{"compound": "CH₂CHCHCH₂(a) → CH₂CHCCH₂(a) + H(a) on the Ir(111) facet", "method": "RPBE//rev-vdW-DF2", "remark": "not checked against measurements", "ΔE_rxn (species adsorbed separately) [eV]": -0.27}
{"compound": "reaction Ru(Me-amd)* + O* → Ru* + CH3NC(CH3)(O)NCH3* on Ru(0001)", "system": "Me-amd: N,N'-dimethylacetamidinate", "method": "RPBE//rev-vdW-DF2", "remark": "the saddle is only one stage's, and another may be higher; DFT didn't follow the whole path", "energy barrier measured from the isolated adsorbed reactants [eV]": 2.44}
{"compound": "Cu₂O(100) model of the Cu native oxide, with 5.6 bridging OH sites per nm²", "system": "reaction Ru(tmm)(CO)3 → Ru(tmm)(CO)2* + CO (Ru(tmm)(CO)3 = tricarbonyl(trimethylenemethane)ruthenium) at a full inhibitor layer of acetylacetone (enol) (bound by Hacac + OH* → C5H7O2* + H2O; 2.8 per nm²), cell footprint 1.43 nm²", "method": "HSE06-D3(BJ)//r²SCAN+rVV10", "remark": "not checked against measurements; a higher saddle may lie on the way; from a constrained structure, not a true saddle; the constraint may raise the top", "TS energy relative to separated reactants [eV]": 2.83, "energy barrier with respect to the adsorbed state [eV]": 3.28, "shift of the transition-state energy by the inhibitor, inhibited less uninhibited surface, each at its best site [eV]": 1.81}
{"compound": "vitreous SiO₂", "system": "one Ar atom, saddle point at a single cell's diffusion bottleneck, in an Si9O9 ring, centered 2.18 Å from the closest atom of the guest-free glass, closest contact d(Ar–O) = 2.61 Å", "method": "r²SCAN+rVV10", "remark": "a learned potential made the glass", "highest harmonic vibrational wavenumber of the guest in the rigid glass [cm^-1]": 270, "2nd highest harmonic frequency of the guest (host atoms fixed) [cm^-1]": 120}
{"compound": "aqueous [Cu(HO2)2(H2O)3]", "system": "square pyramidal, doublet, ligand bound by 2 O, protonated at O ×2; ligand, in any protonation state: peroxide", "method": "ωB97M-V/SMD//B3LYP-D4 with 12 explicit outer waters", "net IAO charge on the outer-sphere waters [e]": 0.02}
{"compound": "gaseous ReOCl2⁻", "system": "singlet, anion of: dichlorooxorhenium", "method": "ωB97X-D3(BJ)", "harm. freq. (mode 1/6, ascending) [cm^-1]": 87, "harm. freq. (mode 2/6, ascending) [cm^-1]": 158, "harm. freq. (mode 3/6, ascending) [cm^-1]": 167, "harm. freq. (mode 4/6, ascending) [cm^-1]": 354, "harm. freq. (mode 5/6, ascending) [cm^-1]": 357, "harm. freq. (mode 6/6, ascending) [cm^-1]": 1014}
{"compound": "β-Si3N4(0001) with 6.0 NH2 and 6.0 NH per nm²", "system": "Hf atom (in C6H18HfN3; bonded to 3 N, and to 2 N of the surface) of the adsorbed product of the step N-H* + HfCp(NMe2)3 → N-Hf(NMe2)3* + CpH, coverage 0.67 per nm²", "method": "HSE06 ΔSCF on r²SCAN+rVV10 geometries", "remark": "its lab check passed, but had no case like this; its calibration, in a metal, may not carry over; the product may have lower forms; less sure for a transition metal in a compound", "binding energy E_b of the hafnium 4f7/2 level with respect to the vacuum level of the surface without adsorbates (calibrated to one measured line) [eV]": 19.16}
{"compound": "the reaction CHCHCHCHCC* + O* → CHCCHCHCC* + OH* on Mo(110)", "method": "harmonic transition-state theory on RPBE//rev-vdW-DF2", "remark": "a lower path, on which other bonds change too, may exist", "log10(k_f/s⁻¹) at 200 °C, per site at unit coverages": -4.5, "log10(k_f/s⁻¹) at 300 °C, per site at unit coverages": -1.4, "log10(k_f/s⁻¹) at 400 °C, per site at unit coverages": 0.8, "base-10 logarithm of the per-site reverse rate constant in s⁻¹ at 300 °C and unit coverages": -0.5}